Mn substituting for Pd (next to 1 Bi, 7 Pd and 3 Se) in Pd4BiSe (C2/m) (1 in 16) was studied in PBEsol, where its ΔE<sub>sub</sub> equals 0.36 eV. LiCd2GaSe4 (I-42m) was studied in DD-PBE0, where its computed energy band gap equals 2.34 eV. Within PBEsol, the (110) surface of Cs3CoH6 (Fm-3m) (12.4 Å film) is found to have a conduction band minimum below the vacuum level of 1.36 eV. MgMnGe (P4/nmm) was studied in LDA, where its computed energy band gap equals 0.00 eV. The (100) facet of SrAc<sub>2</sub>S<sub>2</sub>H<sub>4</sub> (I4/mmm, No. 139) (4.2 Å film) was studied in HSEsol, where its computed energy band gap equals 3.03 eV. Within r2SCAN, V<sub>3</sub>C (Pmmn, No. 59) is found to have an E<sub>form</sub> of -0.40 eV atom⁻¹. The (110) surface of Ru4RhPt3 (P4mm) (7.6 Å film) was studied in LDA (remark: doubtful: it includes the strain energy of another functional's geometry), where its surface energy γ equals 3.29 J m⁻². Within mBEEF, ZrNbSn<sub>2</sub>S<sub>8</sub> (Pm, No. 6) is found to have a DOS within ~0.4 eV of E<sub>F</sub> of 0.207 states/eV per atom. Mo substituting for Ti (site 2 of 3) in HfTi3N4 (C2/m) (1 in 18) was studied in r2SCAN+D3(BJ)-ATM, where its DOS within ~0.4 eV of E<sub>F</sub> equals 0.388 states/eV per atom. A 2D sheet of manganese disulfide (R-3m, No. 166) (2 layers) was studied in rev-vdW-DF2, where its DOS within ~0.2 eV of E<sub>F</sub> equals 0.428 states/eV per atom, its spin polarisation of the electronic states near the Fermi level equals -20.82 % and its largest atomic spin magnetic moment equals 2.704 Bohr magnetons. Co replacing Li (CoLi) in layered lithium niobite (1 in 8) was studied in PBEsol, where its ΔE<sub>sub</sub> equals 4.90 eV. Ag substituting for Ni in NiBiAsO5 (P-1) (1 in 4) was studied in HSE06, where its unit cell dimension a equals 5.306 angstrom, its unit-cell edge length b equals 6.927 angstrom, its unit-cell parameter c equals 6.900 angstrom, its average bond length at the dopant site (6 nearest neighbors) equals 2.277 angstrom and its relative change in mean atomic volume equals 3.724 %. Within MACE-MPA-0 (machine-learned potential), the (101) facet of Sc<sub>3</sub>Co<sub>2</sub>Zn (P4/mmm, No. 123) (5.9 Å film) is found to have a surface energy γ of 1.63 J m⁻². Within r2SCAN, the (101) facet of Ba<sub>2</sub>Cu<sub>3</sub>BiO<sub>6</sub> (P4/mmm, No. 123) (11.0 Å film) is found to have an average distance from each atom to its closest neighbor of 2.044 angstrom, a film thickness measured between the outermost atomic centers of 9.684 angstrom and a shortest interatomic distance of 1.765 angstrom. Within PET-MAD-S 1.6 (machine-learned potential), a neutral S monovacancy (VS) (site 1 of 3) in Ba<sub>2</sub>Sn<sub>3</sub>S<sub>8</sub> (C2/m, No. 12) (26-atom cell, from the pure elements) is found to have an E<sub>form</sub> of 1.99 eV. Within rMS-RPBEl, the (110) facet of SrZrPt<sub>2</sub> (P4/mmm, No. 123) (9.6 Å film) is found to have a DOS within ~0.2 eV of E<sub>F</sub> of 0.613 states/eV per atom. CrFe8Ge3 (P-1) (middle pair) was studied in r2SCAN (remark: doubtful: it includes the strain energy of another functional's geometry), where its pairwise interaction energy ΔE<sub>int</sub> (positive = repulsive) equals 0.037 eV. The (101) surface of Ta2Ru3Al (P4/mmm) (5.9 Å film) was studied in PBEsol, where its workfunction equals 4.02 eV. Within vdW-DF-cx, the (010) facet of V<sub>3</sub>Cr (Immm, No. 71) (4.1 Å film) is found to have a workfunction of 4.30 eV. Within PBEsol, the (11-20) facet of thallium hexafluorogermanate (P-3m1, No. 164) (11.6 Å film) is found to have a surface energy γ of 0.19 J m⁻². Within PBEsol, the (100) facet of KGeNO (Pca2<sub>1</sub>, No. 29) (8.6 Å film) is found to have an ionisation energy of 4.75 eV. Within MS-PBEl, HfRuCoAl (F-43m) is found to have a computed energy band gap of 0.17 eV. The (100) facet of Ru<sub>2</sub>CuAl<sub>6</sub> (C2/m, No. 12) (4.2 Å film) was studied in r2SCAN, where its surface energy γ equals 1.64 J m⁻². Within BEEF-vdW, TaSn2Pt2Se10 (P-3m1) is found to have a DOS within ~0.4 eV of E<sub>F</sub> of 0.225 states/eV per atom. Within r2SCAN, P replacing Si (PSi) (site 1 of 2) in CsSiTe<sub>3</sub> (Cc, No. 9) (1 in 8) is found to have a unit cell dimension a of 8.522 angstrom, a unit-cell edge length b of 14.18 angstrom, a unit-cell parameter c of 13.60 angstrom, an average bond length at the dopant site (4 nearest neighbors) of 2.602 angstrom and a relative change in mean atomic volume of -0.634 %. Ti replacing vanadium (Ti<sub>V</sub>) in VTe<sub>2</sub>H (R3m, No. 160) (1 in 13) was studied in rev-vdW-DF2, where its computed largest energy gap near the Fermi level equals 0.676 eV and its computed occupied-unoccupied gap equals 0.000 eV. Within LDA, Zr<sub>3</sub>Ta<sub>3</sub>Ir<sub>2</sub> (R32, No. 155) (remark: doubtful: it includes the strain energy of another functional's geometry) is found to have an energy relative to the composition-weighted average of Zr<sub>3</sub>Ir and Ta<sub>3</sub>Ir in their Pm-3n forms of 57.01 meV atom⁻¹. Pt<sub>9</sub>Ag<sub>2</sub>Au<sub>4</sub> (P-1, No. 2) was studied in EAM (force field), where its V/N equals 15.6 A^3/atom. Within BEEF-vdW, N replacing S (NS) (next to 2 Mn and 1 Ni) in MnNiS<sub>4</sub> (Imma, No. 74) (12.5% N) (remark: not the ground state) is found to have a DOS within ~0.4 eV of E<sub>F</sub> of 0.386 states/eV per atom, a spin polarisation of the electronic states near the Fermi level of -2.78 %, a net μ<sub>spin</sub> per cell of 4.516 Bohr magnetons and a largest atomic spin magnetic moment of 2.550 Bohr magnetons. ErFe2B2 (I4/mmm, tetragonal) was studied in HSE06, where its net magnetization equals 1.10 μB per atom. ordered Hg<sub>0.25</sub>Zn<sub>0.75</sub>S (Amm2, No. 38) was studied in Stillinger-Weber (force field), where its compression modulus equals 90 GPa. Within PET-MAD-S 1.6 (machine-learned potential), the (001) facet of Ta<sub>8</sub>Pt (Fmmm, No. 69) (6.8 Å film) is found to have a surface energy γ of 2.90 J m⁻².